DFT (r2SCAN) gives a neutral sulfur vacancy defect (Vac_S) in NaBa₄SiS₄ (I-4, tetragonal) (S-rich) a ΔE_f of 4.89 eV. DFT (r2SCAN) gives a neutral O vacancy in Ca2MgMoO6 (P21/c) (O-rich) a ΔE_f of 5.14 eV.